DFT results

Task: estimate the r²SCAN+rVV10 result for Fm-3m Pt(111) on Pmmn Cu3Al(100).
Answer: work of separation per unit area 4.36 J/m2, minimum atom–atom distance between film and substrate 2.40 Å and Φ(Pt) − Φ(Cu3Al) 0.830 eV

Task: estimate the r²SCAN+rVV10 result for a body-centered tetragonal In (101)/hexagonal MoS2 (0001) junction (remark: this method failed a lab check: work of separation).
Answer: work of separation per unit area 0.521 J/m2

Q: What does r²SCAN+rVV10 give for a bcc W (110)/hexagonal LiPd (10-11) junction?
A: The work of separation per unit area is 3.41 J/m2, the minimum atom–atom distance between film and substrate is 2.58 Å and the Φ(W) − Φ(LiPd) is 1.20 eV.

Task: estimate the r²SCAN+rVV10 result for a cubic GaSb (110)/trigonal MgAl2C2 (0001) junction.
Answer: work of separation per unit area 0.617 J/m2, minimum atom–atom distance between film and substrate 2.11 Å and interfacial dipole 1.21 eV

Q: What does r²SCAN+rVV10 give for P63mc ZnS(0001)A [4H polytype] on Fm-3m Li2Te(111)?
A: The work of separation per unit area is 0.608 J/m2, the minimum atom–atom distance between film and substrate is 2.23 Å and the interfacial dipole is 0.669 eV.

Task: estimate the r²SCAN+rVV10 result for a monoclinic HfO2 (10-1)/trigonal Se (10-10) junction.
Answer: work of separation per unit area 0.501 J/m2, minimum atom–atom distance between film and substrate 2.33 Å and interfacial dipole 0.360 eV

Task: estimate the r²SCAN+rVV10 result for a hexagonal CdS (10-10)/tetragonal InGaSb2 (100) [zincblende (110)] junction.
Answer: work of separation per unit area 0.419 J/m2, minimum atom–atom distance between film and substrate 2.55 Å and interfacial dipole 0.391 eV

Task: estimate the r²SCAN+rVV10 result for a cubic LiBr (100)/hexagonal ZnO (11-20) junction.
Answer: work of separation per unit area 1.25 J/m2, minimum atom–atom distance between film and substrate 1.89 Å and interfacial dipole -0.0693 eV

Q: What does r²SCAN+rVV10 give for a hexagonal Ba4Ta2O9 (0001)/InSe (0001) [P6_3/mmc] junction?
A: The work of separation per unit area is 0.197 J/m2, the minimum atom–atom distance between film and substrate is 3.37 Å and the interfacial dipole is -0.765 eV.

Task: estimate the r²SCAN+rVV10 result for a hexagonal Cr2AlC (0001)/tetragonal HfO2 (001) junction, lattice match 2 (remark: this method failed a lab check: work of separation).
Answer: work of separation per unit area 2.49 J/m2

Task: estimate the r²SCAN+rVV10 result for a hexagonal Ta5N6 (0001)/hexagonal HfB2 (10-11) junction.
Answer: work of separation per unit area 3.23 J/m2, minimum atom–atom distance between film and substrate 2.18 Å and Φ(Ta5N6) − Φ(HfB2) -0.386 eV

Task: estimate the r²SCAN+rVV10 result for a fcc Pt (110)/orthorhombic MoO3 (100) junction (remark: this method failed a lab check: work of separation).
Answer: work of separation per unit area 1.01 J/m2

Q: What does r²SCAN+rVV10 give for a tetragonal LaOCl (001)/hexagonal LaBr3 (10-11) junction?
A: The work of separation per unit area is 0.298 J/m2, the minimum atom–atom distance between film and substrate is 3.08 Å and the interfacial dipole is -0.341 eV.

Task: estimate the r²SCAN+rVV10 result for a Pd (001)/Pb-terminated PbTiO3 (100) (tetragonal perovskite structure) stack (remark: this method failed a lab check: a work of adhesion's change between two substrates).
Answer: interface separation energy 1.24 J/m2, metal–substrate work of adhesion Wa (not exceeding 2σ_metal) 1.24 J/m2 and contact angle θ 114 °

Q: What does r²SCAN+rVV10 give for a TiN (001)/AlF3 (11−20) (rhombohedral trifluoride structure) stack (remark: this method failed a lab check: a work of adhesion's change between two substrates)?
A: The interface separation energy is 0.520 J/m2, the metal–substrate work of adhesion Wa (not exceeding 2σ_metal) is 0.523 J/m2 and the contact angle θ is 135 °.

Q: What does r²SCAN+rVV10 give for a cubic Si (100)/α-B6O (10-11) junction?
A: The work of separation per unit area is 3.09 J/m2, the minimum atom–atom distance between film and substrate is 1.78 Å and the interfacial dipole is -1.00 eV.